Computed values

Br$_5$Cs$_2$IIn$_2$ [I4, #79] / r2SCAN+rVV10 / crystallographic density D$_x$ 4.46 g cm⁻³ / energy relative to competing phases 26 meV atom⁻¹ / cohesive energy of the solid 2.93 eV atom⁻¹
B$_4$MoTi [P6/mmm, #191] / r²SCAN / crystallographic density D$_x$ 6.03 g cm⁻³ / energy relative to competing phases 70 meV atom⁻¹ / cohesive energy of the solid 6.54 eV atom⁻¹ / electronic density of states at the Fermi level N(E$_F$) 0.37 per eV per atom
Cu$_5$Sr$_4$ [P2/m, #10], NSP calculation / r²SCAN / crystallographic density D$_x$ 4.40 g cm⁻³ / cohesive energy of the solid 2.97 eV atom⁻¹ / electronic density of states at the Fermi level N(E$_F$) 0.504 per eV per atom
C$_6$FeN$_6$Zn$_2$ [P$\bar{3}$1m, #162] / r2SCAN+rVV10 / crystallographic density D$_x$ 3.03 g cm⁻³ / energy relative to competing phases 245 meV atom⁻¹ / cohesive energy of the solid 5.42 eV atom⁻¹ [expt.: C6FeN6Zn2 (phase not stated): density = 1.85 g/cm³ (powder, 298 K)]
Li4Fe2O7(O2) [P1] / GGA-PBE / crystallographic density D$_x$ 2.60 g cm⁻³ / energy relative to competing phases 87 meV atom⁻¹ / cohesive energy of the solid 4.26 eV atom⁻¹
K$_3$Mo$_4$O$_{13}$ [I4/mmm, #139] / r²SCAN / crystallographic density D$_x$ 4.56 g cm⁻³ / energy relative to competing phases 68 meV atom⁻¹ / cohesive energy of the solid 5.26 eV atom⁻¹ / electronic density of states at the Fermi level N(E$_F$) 0.06 per eV per atom
Ca$_3$Sn$_2$ [P4/mbm, #127] / r²SCAN / crystallographic density D$_x$ 3.77 g cm⁻³ / energy relative to competing phases 59 meV atom⁻¹ / cohesive energy of the solid 3.25 eV atom⁻¹ / electronic density of states at the Fermi level N(E$_F$) 0.44 per eV per atom
Al$_6$Ni$_3$Si [I4/mmm, #139] / r²SCAN / crystallographic density D$_x$ 4.31 g cm⁻³ / energy relative to competing phases 86 meV atom⁻¹ / cohesive energy of the solid 4.42 eV atom⁻¹ / electronic density of states at the Fermi level N(E$_F$) 0.15 per eV per atom
CdF$_6$MoNa [P$\bar{3}$1c, #163] / r2SCAN+U / crystallographic density D$_x$ 4.57 g cm⁻³ / energy relative to competing phases 19 meV atom⁻¹
CaOs3P3 [Fmmm] / r2SCAN+rVV10 / crystallographic density D$_x$ 10.03 g cm⁻³ / energy relative to competing phases 104 meV atom⁻¹ / cohesive energy of the solid 6.07 eV atom⁻¹ / electronic density of states at the Fermi level N(E$_F$) 0.43 per eV per atom
Li$_4$Se$_4$Si [I$\bar{4}$2m, #121] / r²SCAN / crystallographic density D$_x$ 3.03 g cm⁻³ / energy relative to competing phases 61 meV atom⁻¹ / cohesive energy of the solid 3.46 eV atom⁻¹
Li3IrO4 [C2/m] / r²SCAN / crystallographic density D$_x$ 6.39 g cm⁻³ / energy relative to competing phases -18 meV atom⁻¹ / cohesive energy of the solid 4.56 eV atom⁻¹
Fe$_7$LiN$_2$ [I4/mmm, #139] / r²SCAN / crystallographic density D$_x$ 6.56 g cm⁻³ / cohesive energy of the solid 4.48 eV atom⁻¹ / electronic density of states at the Fermi level N(E$_F$) 0.366 per eV per atom
BeCuGeO$_4$ [Pccm, #49] / r²SCAN / crystallographic density D$_x$ 4.70 g cm⁻³ / cohesive energy of the solid 5.03 eV atom⁻¹
BiKRa [F$\bar{4}$3m, #216] / r2SCAN+rVV10 / crystallographic density D$_x$ 5.19 g cm⁻³ / energy relative to competing phases 42 meV atom⁻¹ / cohesive energy of the solid 2.52 eV atom⁻¹
MnO$_2$ [P$\bar{3}$1m, #162] / r²SCAN / crystallographic density D$_x$ 5.38 g cm⁻³ / cohesive energy of the solid 4.91 eV atom⁻¹ [expt.: MnO2 (phase not stated): cohesive energy = 1299.1 kJ/mol (298 K); MnO2 (pyrolusite, P42/mnm): density = 5.026 g/cm³ (specific gravity)]
AcPtSb [P6$_3$/mmc, #194] / r2SCAN+rVV10 / crystallographic density D$_x$ 11.16 g cm⁻³ / cohesive energy of the solid 5.56 eV atom⁻¹ / electronic density of states at the Fermi level N(E$_F$) 0.195 per eV per atom
PdSrTl$_2$ [Cmcm, #63] / r²SCAN / crystallographic density D$_x$ 9.69 g cm⁻³ / energy relative to competing phases -26 meV atom⁻¹ / cohesive energy of the solid 3.00 eV atom⁻¹ / electronic density of states at the Fermi level N(E$_F$) 0.49 per eV per atom
ZrCoGe [Pnma] / r²SCAN / crystallographic density D$_x$ 7.90 g cm⁻³ / energy relative to competing phases -54 meV atom⁻¹ / cohesive energy of the solid 5.45 eV atom⁻¹ / electronic density of states at the Fermi level N(E$_F$) 0.64 per eV per atom
Fe$_3$Rh$_4$Sb [P4/mmm, #123] / r²SCAN / crystallographic density D$_x$ 10.03 g cm⁻³ / energy relative to competing phases 144 meV atom⁻¹ / cohesive energy of the solid 4.95 eV atom⁻¹ / electronic density of states at the Fermi level N(E$_F$) 0.60 per eV per atom
Br$_5$Fr$_3$Sn [P4/mmm, #123] / r2SCAN+rVV10 / crystallographic density D$_x$ 4.74 g cm⁻³ / energy relative to competing phases 42 meV atom⁻¹
O$_{13}$Pb$_3$Si$_3$Th$_2$ [P6$_3$, #173] / r²SCAN / crystallographic density D$_x$ 7.61 g cm⁻³ / cohesive energy of the solid 6.21 eV atom⁻¹
Au$_3$FeNa$_4$O$_8$ [C2/m, #12] / r2SCAN+U / crystallographic density D$_x$ 6.92 g cm⁻³ / energy relative to competing phases 70 meV atom⁻¹
Li5CuO3 [Cccm] / r²SCAN / crystallographic density D$_x$ 3.07 g cm⁻³ / energy relative to competing phases 27 meV atom⁻¹ / cohesive energy of the solid 3.98 eV atom⁻¹
Ca$_3$Mg [Pm$\bar{3}$m, #221] / r²SCAN / crystallographic density D$_x$ 1.63 g cm⁻³ / energy relative to competing phases 42 meV atom⁻¹ / cohesive energy of the solid 2.00 eV atom⁻¹ / electronic density of states at the Fermi level N(E$_F$) 1.10 per eV per atom
F$_5$PbTl$_3$ [P4/nmm, #129] / r2SCAN+rVV10 / crystallographic density D$_x$ 8.42 g cm⁻³ / energy relative to competing phases 17 meV atom⁻¹ / cohesive energy of the solid 3.73 eV atom⁻¹
CrS$_2$Tl [R$\bar{3}$m, #166] / GGA-PBE / crystallographic density D$_x$ 6.35 g cm⁻³ / energy relative to competing phases 34 meV atom⁻¹ / cohesive energy of the solid 3.63 eV atom⁻¹ / electronic density of states at the Fermi level N(E$_F$) 0.15 per eV per atom
CoO$_2$ [Pbcn, #60] / r²SCAN / crystallographic density D$_x$ 6.01 g cm⁻³ / energy relative to competing phases 15 meV atom⁻¹ / cohesive energy of the solid 4.57 eV atom⁻¹ / electronic density of states at the Fermi level N(E$_F$) 0.18 per eV per atom
Bi$_2$FO$_5$Ta [Pc, #7] / r²SCAN / crystallographic density D$_x$ 9.46 g cm⁻³ / energy relative to competing phases 0 meV atom⁻¹ / cohesive energy of the solid 5.33 eV atom⁻¹
Ge$_2$Hg$_3$Te$_8$Tl$_2$ [P222, #16] / r2SCAN+rVV10 / crystallographic density D$_x$ 7.22 g cm⁻³ / energy relative to competing phases 27 meV atom⁻¹ / cohesive energy of the solid 2.50 eV atom⁻¹
CaSm3Be [Pm-3m] / r²SCAN / crystallographic density D$_x$ 4.93 g cm⁻³ / energy relative to competing phases 308 meV atom⁻¹ / electronic density of states at the Fermi level N(E$_F$) 0.89 per eV per atom
CoCs$_2$O$_2$ [C2/m, #12] / r2SCAN+rVV10 / crystallographic density D$_x$ 4.21 g cm⁻³ / energy relative to competing phases 110 meV atom⁻¹ / cohesive energy of the solid 3.72 eV atom⁻¹